{"formula": "perovskite TiHgO3", "sg": "R-3c, no. 167", "xc": "r2SCANh", "magnetic moment [Bohr magnetons per atom]": 0.0}